## monoclinic Hf1 S1 Se1 (space group P2<sub>1</sub>/m), atomically thin sheet, number of layers: 2
optB88-vdW results
ionization potential (IP): 6.12 eV

## hexagonal Co1 Fe1(11-20) surface (space group P-6m2), thickness t = 8.5 Å
PBEsol results
remark: doubtful
calculated bandgap energy: 0.00 eV
measured: bulk Co1 Fe1 (phase not stated): band gap = 0 eV (metallic, no gap)

## Sb, film, in (10-11) orientation,, ~11 Å thick
PBE results
remark: doubtful: a label or description may not fit the structure that was computed
vacuum work function: 4.51 eV

## hexagonal Hf1 N2 W1(11-20) surface (space group P-6m2), thickness t = 4.4 Å
PET-OMat-S (machine-learned potential) results
E<sub>surf</sub>: 2.03 J/m²

## LaSi (space group Cmcm), (100) surface, 6.9 Å film
PBE results
vacuum work function: 3.45 eV

## TaNbAsP (space group Imm2), (010) surface, 5.1 Å film
PBE results
E<sub>surf</sub>: 2.52 J/m²

## demicheleite-(I) (BiSI) (space group Pnma), (010) surface plane, thickness t = 6.3 Å
BLYP results
ionization potential (IP): 5.10 eV
measured: BiSI (Pnma): ionisation energy = 6.1 eV (approximate, BiOI contamination on sample surface)

## ZrCuSi2 (space group P4/nmm), (100) surface, 5.5 Å film
PBEsol results
electronic density of states near the Fermi level (within about 0.2 eV): 0.566 states/eV per atom

## Heusler TiCo<sub>2</sub>Sn(110) surface, thickness t = 8.5 Å
r2SCAN results
remark: doubtful
electronic density of states near the Fermi level (within about 0.2 eV): 0.515 states/eV per atom
spin polarisation near the Fermi level: 16.19 %
largest on-site spin moment: 1.175 μB

## zinc-blende MgSe(110) surface, thickness t = 8.4 Å
PBEsol results
average nearest-neighbour interatomic distance: 2.517 Å
slab thickness d between the centres of the outermost atoms: 6.630 Å
shortest nearest-neighbor distance: 2.500 Å

## A-type Y<sub>2</sub>O<sub>3</sub> (space group P-3m1)
PBEsol results
ε(0): 19.5
measured: Y2O3 (cubic, Ia-3): static permittivity = 15

## BaSrTi2O6 (space group Fm-3m)
rigid-ion Morse (force field) results
volume: 12.5 Å³/atom

## triclinic ordered AgMg<sub>2</sub>GaSe<sub>1.5</sub>S<sub>2.5</sub> (space group P1)
PET-MAD-S 1.6 (machine-learned potential) results
VRH shear modulus G: 18.45 GPa
modulus of elasticity (Hill average): 49.83 GPa
maximum zone-centre vibrational frequency of the computational cell: 361.5 cm-1
AgMg<sub>2</sub>GaS<sub>4</sub>–AgMg<sub>2</sub>GaSe<sub>4</sub> mixing energy (Pmn21 endmembers as reference): 0.916 meV per atom
polycrystalline Poisson's ratio ν (Hill average): 0.350
longitudinal wave speed c<sub>L</sub> in a polycrystal: 4.617 km/s

## rhombohedral In1 S1 (space group R3m), atomically thin sheet, number of layers: 2
PBE+D3(BJ) results
average nearest-neighbour interatomic distance: 2.532 Å
out-of-plane distance between the outermost atoms: 13.23 Å
mean spacing of neighbouring layers: 8.053 Å

## tetragonal Br1 Fe2 P1 (space group P4mm), atomically thin sheet, layer count 1
PBE+D3(BJ) results
electronic density of states near the Fermi level (within about 0.2 eV): 0.610 states/eV per atom
spin polarisation near the Fermi level: -1.59 %
largest on-site spin moment: 2.334 μB

## trigonal ordered Mg<sub>0.5</sub>Cd<sub>0.5</sub>S<sub>0.5</sub>Se<sub>0.5</sub> (space group P3m1)
PET-OMat-S (machine-learned potential) results
volume: 26.5 Å³/atom

## O2 Si1, film, in (110) orientation,, about 12 Å thick, with selenium in place of the outermost oxygen
LDA results
CBM depth below vacuum: 4.32 eV

## HfSi4C5 (space group I-4), N substituting for C (next to 4 Si), 1 in 20
r²SCAN+rVV10 results
remark: doubtful: it includes the strain energy of another functional's geometry
energy of substitution: -0.60 eV

## tetragonal As1 Li1 N4 Na1 P1 (space group I-4), P<sub>Li</sub><sup>0</sup> center, 32-atom cell, μ<sub>i</sub> = μ<sub>i</sub>(pure element)
AM05 results
remark: doubtful: it includes the strain energy of another functional's geometry
defect formation energy: 5.13 eV

## hexagonal Se2 Ta1 (space group P6<sub>3</sub>/mmc), atomically thin sheet, number of layers: 4
PBE results
electronic density of states near the Fermi level (within about 0.2 eV): 0.803 states/eV per atom

## orthorhombic Mo2 Si4 W1 Zr1 (space group Pmm2), Ta<sub>W</sub> center, 1 out of 4
r²SCAN+SOC results
electronic density of states near the Fermi level (within about 0.4 eV): 0.452 states/eV per atom

## orthorhombic Ba1 Fe2 S3(110) surface (space group Cmcm), thickness t = 6.8 Å
PBE results
vacuum work function: 3.45 eV

## orthorhombic Co1 Fe2 Ni1 (space group Pmmm)
EAM (force field) results
bulk modulus B<sub>0</sub>: 140 GPa

## orthorhombic ordered Hf<sub>0.5</sub>Ti<sub>0.5</sub>Si (space group Pmn2<sub>1</sub>)
PBEsol results
electronic density of states near the Fermi level (within about 0.4 eV): 0.347 states/eV per atom

## CoPd3Ag5Sn3 (space group P3m1)
PBEsol results
magnetic moment per atom: 0.15 μ_B/atom

## VO<sub>2</sub>(R), (001) surface plane, thickness t = 7.0 Å
PBE results
electronic density of states near the Fermi level (within about 0.2 eV): 0.429 states/eV per atom
spin polarisation near the Fermi level: 96.29 %
largest on-site spin moment: 0.958 μB

## hexagonal Co5 Cu1 (space group P-62m)
WC results
remark: doubtful: it includes the strain energy of another functional's geometry
ΔH<sub>f</sub>: 0.07 eV per atom

## tetragonal Cr1 N1 Nb1 (space group P4/nmm), Vac<sub>Cr</sub><sup>0</sup> center, 24-atom cell, μ<sub>i</sub> = μ<sub>i</sub>(pure element)
PET-OMat-S (machine-learned potential) results
defect formation energy: 2.27 eV

## MgH2O2, sheet
PBEsol results
CBM depth below vacuum: 1.12 eV

## rhombohedral Bi2 Pb1 Se4 (space group R-3m), atomically thin sheet, number of layers: 2
HSE06 results
CBM depth below vacuum: 4.99 eV

## hexagonal Ag1 Co4 Cu3 (space group P-6m2)
EAM (force field) results
bulk modulus B<sub>0</sub>: 136 GPa

## monoclinic NaOH(010) surface, thickness t = 5.1 Å
r2SCAN results
slab thickness d between the centres of the outermost atoms: 4.558 Å
shortest nearest-neighbor distance: 0.960 Å